Calculated properties

Task: estimate the r²SCAN result for La$_{4}$UN$_{5}$ (lanthanum uranium nitride) (I4).
Answer: cell volume per atom 18 Å³ per atom

Task: estimate the r2SCAN+rVV10 result for DyK3Pr2Te6 (C2/m, #12).
Answer: K 3p orbital occupancy per atom 6.0, occupied K 3p band center relative to the valence band maximum -13.66 eV, Pr 5d orbital occupancy per atom 1.9, Dy 5d orbital occupancy per atom 1.8, Te 5s orbital occupancy per atom 1.7 and occupied Te 5s band center relative to the valence band maximum -9.99 eV

Q: What does r2SCAN+U+rVV10 give for HgV$_{2}$Cl$_{4}$ (mercury vanadium chloride) (C2/m)?
A: The average Bader volume of Hg is 43.4 Å^3, the average Bader volume of V is 11.1 Å^3 and the average Bader volume of Cl is 27.1 Å^3.

Q: What does r2SCAN+rVV10 give for C$_{6}$H$_{15}$AgF$_{6}$N$_{3}$P (P$\bar{1}$)?
A: The elastic constant C$_{11}$ is 31.9 GPa, the elastic constant C$_{12}$ is 12.8 GPa, the elastic constant C$_{13}$ is 17.7 GPa, the elastic constant C$_{22}$ is 24.2 GPa, the elastic constant C$_{23}$ is 14.3 GPa and the elastic constant C$_{33}$ is 34.6 GPa.